DFT results

Within r2SCAN on HSE06 geometries, the point defect Pd_Ga in GaN (gallium nitride) (charge -1, spin 1, about Cs symmetry, nucleus: Ga with 4 N at 1.91 to 1.97 Å, 3.2 Å from the atom with the most spin, mean of 2 alike) (remark: the isotropic part lacks core polarization; in a test radical the isotropic part was over 25% off the all-electron value) is found to have a gallium-69 contact hyperfine constant of -16.9 MHz and an axial hyperfine coupling constant b of ⁶⁹Ga (with A∥ = a + 2b) of -0.57 MHz.